Calculated properties

Formula, Case, Theory, Remark, Initial-state contribution to the defect-induced Ge 2p binding-energy shift of an atom 4.2 Å from the defect's center [eV]
HfO2/SiO2 on Si0.5Ge0.5(001) strained to Si, "interstitial H (charge +1; 8.1 Å into the Si0.5Ge0.5 from the Si0.5Ge0.5/SiO2 interface at the channel's lower face; nearest its centre are H at 0.0 Å, Si at 1.6 Å and Ge at 1.7 Å) in a stack", PBEsol on HSE06 geometries, atoms' shifts narrowly missed their lab check; one small model of the interface; the alloy is an ordered stand-in; includes a wider rearrangement of the stack; atoms move off their sites, 0.21